| Formula | Theory | Remark | Grain boundary energy [J/m²] |
|---|---|---|---|
| asymmetric 45.0° grain boundary (4 -4 1)/(-1 -14 10) (Σ99) in fcc Cu | DFT-PBEsol | not checked against measurements | 1.05 |
| asymmetric 43.2° grain boundary (5 -8 4)/(-10 -2 1) (Σ35) in fcc Rh | RPBE | not checked against measurements | 1.55 |
| asymmetric 52.2° grain boundary (3 -4 0)/(2 -11 10) (Σ75) in fcc Al | DFT-r2SCAN | not checked against measurements | 0.65 |